r2SCAN+U+rVV10 run on Ni₂O₆Si (space group P-31m, No. 162) finished: G-modulus = 175 GPa, elastic modulus = 437 GPa
r2SCAN+rVV10 run on SrLaAgTe3 (space group Pnma) finished: E_f = -1.49 eV per atom
r2SCAN+U run on Bi8Ni8O23 (space group Pmc21) finished: magnetic moment per atom = 0.00 μB/atom
HSE06+D3 run on HgWSe2 (space group P-6m2) finished: cell volume per atom = 21.1 Å3/atom
r2SCAN run on AgPSe (space group Cmc2₁, No. 36) finished: G-modulus = 17 GPa, elastic modulus = 47 GPa
r2SCAN+U run on Cs₃MoO₄ (space group P-1, No. 2) finished: bulk modulus = 33 GPa
r2SCAN run on SnMoO4 (space group P213) finished: G-modulus = 17 GPa, elastic modulus = 41 GPa
perturbation theory (r2SCAN) run on Bi₃Li₅MgSr (space group R3m, No. 160), temperature: 600, bands: hse06, carriers: electrons, doping: 19 finished: ε∞ used in AMSET = 11.0
r2SCAN+rVV10 run on cristobalite-like GeSe2 (space group I-42d) finished: theoretical Eg = 1.80 eV; vs expt.: GeSe2 (amorphous): optical gap = 2.18 eV (298 K, Tauc gap)
r2SCAN run on InO₄W (space group Pmn2₁, No. 31) (remark: with spin-orbit coupling) finished: E_hull (compound itself excluded from the hull) = 51 meV/atom
r2SCAN run on RaSn (space group Cmcm, No. 63) finished: bulk modulus = 27 GPa
r2SCAN run on BO₅ScTi (space group Cc, No. 9) finished: G-modulus = 85 GPa, elastic modulus = 220 GPa